Simulation summary

When CF5NS2 (P-1, No. 2) (at 4.5 GPa) is calculated with HSE06+BSE, the binding energy Eb of the lowest-energy direct exciton is 2.894 eV.
We ran HSE06+BSE on InKO2 (R-3m, No. 166) and found that its binding energy Eb of the lowest-energy direct exciton is 0.539 eV and its index of refraction n at a wavelength of 589 nm accounting for electron-hole attraction is 2.050.
When C4Br6 (R-3m, No. 166) (at 4.5 GPa) is calculated with HSE06+BSE, the binding energy Eb of the lowest-energy direct exciton is 0.934 eV and the index of refraction n at a wavelength of 589 nm accounting for electron-hole attraction is 2.164.
We ran HSE06+BSE on AlBiLa2O6 (I4/m, No. 87) (remark: doubtful) and found that its binding energy Eb of the lowest-energy direct exciton is 0.514 eV and its photon energy of the first optically allowed exciton resonance is 3.139 eV.
When CBrN (Pmmn) (+0.8% biaxial strain in the (010) plane) is calculated with HSE06+BSE, the binding energy Eb of the lowest-energy direct exciton is 2.531 eV, the photon energy of the first optically allowed exciton resonance is 3.985 eV and the index of refraction n at a wavelength of 589 nm accounting for electron-hole attraction is 1.765.
When NaLiGeTeO6 (R3) is calculated with HSE06+BSE, the binding energy Eb of the lowest-energy direct exciton is 1.217 eV, the photon energy of the first optically allowed exciton resonance is 4.641 eV, the lowest photon energy hν with α ≥ 10 μm⁻¹ is 4.527 eV, the spectral reflectance at 589 nm is 9.301 % and the refractive index at 589 nm is 1.878.
When Sb7O5F11 (C2, No. 5) is calculated with G0W0+BSE, the binding energy Eb of the lowest-energy direct exciton is 0.744 eV, the photon energy of the first optically allowed exciton resonance is 5.149 eV and the index of refraction n at a wavelength of 589 nm accounting for electron-hole attraction is 2.028.
We ran HSE06+BSE on CH6BF4N3 (R3m, No. 160) (at 4 GPa) and found that its binding energy Eb of the lowest-energy direct exciton is 1.801 eV, its photon energy of the first optically allowed exciton resonance is 5.621 eV and its index of refraction n at a wavelength of 589 nm accounting for electron-hole attraction is 1.605.
When InWO4 (P-3m1, No. 164) (-3% biaxial strain in the (10-10) plane) is calculated with HSE06+BSE, the binding energy Eb of the lowest-energy direct exciton is 0.969 eV, the photon energy of the first optically allowed exciton resonance is 3.865 eV and the index of refraction n at a wavelength of 589 nm accounting for electron-hole attraction is 2.010.
When C5N4 (R3c, No. 161) is calculated with HSE06+BSE, the binding energy Eb of the lowest-energy direct exciton is 3.291 eV, the lowest photon energy hν with α ≥ 10 μm⁻¹ is 5.339 eV, the spectral reflectance at 589 nm is 6.237 % and the refractive index at 589 nm is 1.666.
When rock-salt KBr (Fm-3m) is calculated with G0W0+BSE, the binding energy Eb of the lowest-energy direct exciton is 0.810 eV, the photon energy of the first optically allowed exciton resonance is 6.554 eV and the index of refraction n at a wavelength of 589 nm accounting for electron-hole attraction is 1.668. Experiment gives it an exciton binding energy of 0.7 eV and a refractive index of 1.56 (at 632 nm).
When 2H-CuYO2 (-3% biaxial strain in the (0001) plane) is calculated with G0W0+BSE, the binding energy Eb of the lowest-energy direct exciton is 0.792 eV, the spectral reflectance at 589 nm is 18.58 % and the refractive index at 589 nm is 2.515.